At the r2SCAN+rVV10//rev-vdW-DF2 level, Ni(dmap)2 adsorbed on Ni/Si-terminated NiSi(111) precovered with 13.0 Si per nm² (1.54 nm² cell, dmap: 1-dimethylamino-2-propoxide) (remark: the same calculation in rev-vdW-DF2 missed its lab check on clean surfaces; the search may have missed a lower arrangement of the layer) shows a ΔE_ads (negative for stable adsorption) of -1.89 eV.

At the RPBE//rev-vdW-DF2 level, AlCl adsorbed on Al/Ru-terminated RuAl(110) (remark: the same calculation in rev-vdW-DF2 missed its lab check) shows a ΔE_ads (negative for stable adsorption) of -2.63 eV and a formation energy referenced to solid Al and gas-phase HCl and H₂ of -2.29 eV.

At the r2SCAN+rVV10 level, NH₂/Nb(110), clean surface (intact molecule, surface coverage 0.81 nm^-2) (remark: this method missed its lab check) shows a binding energy to the surface (negative if bound) of -3.99 eV.

According to r2SCAN+rVV10//rev-vdW-DF2, Al(CH₃)Cl₂ adsorbed on Al/Cu-terminated η2-CuAl(001) (axes b < c < a) (remark: the same calculation in rev-vdW-DF2 missed its lab check) has a ΔE_ads (negative for stable adsorption) of -2.23 eV and a ΔE_f [Al(s), CH₄(g), HCl(g), H₂(g) reference] of -3.78 eV.